hydroxylated monoclinic HfO2(001), with 7.6 bridging OH per nm², after replacing 5.7 OH per nm² by F, reaction OH(surface) + 1/2 F2(g) → F(surface) + 1/2 O2(g) + 1/2 H2(g), 1.05 nm² cell
functional: HSE06//r2SCAN+rVV10
remark: not checked against measurements
average ΔE of reaction over the coverage range from zero to the present coverage: -0.70 eV

Si(111), with one Cl on each top Si atom, after adsorbing 10.4 Cl per nm², reaction 1/2 Cl2(g) → Cl(surface), 1.15 nm² cell
functional: rev-vdW-DF2//r2SCAN+rVV10
remark: r2SCAN+rVV10 missed its lab check on metals; a rebuilt layer, which a real surface needn't reach
average ΔE of reaction over the coverage range from zero to the present coverage: -1.37 eV
mean differential reaction energy over the coverage step from 6.9 per nm² to this coverage: -1.81 eV